Calculated properties

Q: What does HSE06+D3(BJ) give for neutral antisite aluminum on the selenium sublattice in AlSeAt (C2/m) (36 atoms per supercell) (remark: doubtful)?
A: The calculated widest gap near the Fermi level is 1.067 eV and the calculated gap between filled and empty levels is 1.067 eV.

Task: estimate the DFT (LDA) result for BaYBSe4 (P21/m).
Answer: calculated widest gap near the Fermi level 1.239 eV and calculated gap between filled and empty levels 1.239 eV

Q: What does HSEsol give for neutral antisite gallium on the phosphorus sublattice (site 2 of 7) in InGa2Al4P7 (Imm2) (28 atoms per supercell) (remark: doubtful: a hybrid seldom loses a moment, so this one has probably kept a false state from its start)?
A: The calculated widest gap near the Fermi level is 0.843 eV, the calculated gap between filled and empty levels is 0.000 eV, the net spin moment of the cell is 0.000 μB and the largest spin moment on one atom is 0.000 μB.

Task: estimate the N12 result for antimony on the polonium site in Cs2PoCl2Br4 (I4/mmm) (site fraction 1/4).
Answer: calculated widest gap near the Fermi level 1.779 eV and calculated gap between filled and empty levels 0.173 eV